DFT results

Crystal, Space group, System, Theory, Remark, Result
zero-bias junction of w-AlN(0001) with Ti-terminated TiN(111) on both sides, -, "8 cation planes thick, rock-salt TiN strained to fit the film, abrupt single-domain model, with 1 N added for each outermost cation at its top interface, polarized toward the top interface, at the interface that the polarization points toward", r2SCAN+rVV10, not checked against measurements, "out-of-plane separation Δz between the film's outermost cations and the electrode's terminating plane 2.85 Å; out-of-plane buckling of the electrode's atomic layer adjacent to the film 0.00 Å; electrode Bader charge (half nearest the interface) 14.08 e/nm²; avg. Bader charge, outermost film N -2.07 e; z(outermost N) − z(outermost cations) in the film (z pointing outward) 1.88 Å"
monoclinic ZrO2, P21/c, "C on O's site next to F on O's site, charge 0, spin 1/2, on the O site with 4 Zr at a mean 2.21 Å and the O site with 3 Zr at a mean 2.09 Å, about C1 symmetry, nucleus: C with 4 Zr at 2.20 to 2.27 Å, part of the defect and with the most spin", r2SCAN on HSE06 geometries, this charge is never the stable one, site spin magnetisation (Voronoi-cell integration) 0.669 electrons